Simulation summary

α-cristobalite SiO2(101) surface with a single-silanol density of 4.9 nm⁻², reaction O-Sb(NMe2)2* + H → O-Sb(NMe2)(NMeCH2)* + H2 (hydrogen abstraction by a radical; following O-H* + Sb(NMe2)3 → O-Sb(NMe2)2* + HNMe2; the grafted Sb is bonded to one O of the surface), 1.63 nm² surface cell; r²SCAN+rVV10 (remark: not checked against measurements); transition-state energy relative to the adsorbed state: 0.01 eV; ETS − E(separated reactants): -0.08 eV; reverse barrier relative to an intermediate state: 0.64 eV; maximum uphill energy along the full pathway through desorption, from any state to any later one: 0.05 eV